Crystal & Space group & Theory & Remark & Highest zone-center phonon frequency [cm-1] \\
\hline
Sc-Al-Ga compound Sc$_2$AlGa & Fm$\bar{3}$m & DFT-LDA & without LO-TO splitting & 292 \\
SrCu & Cmcm & SevenNet-0 (machine-learned potential) & without LO-TO splitting & 168 \\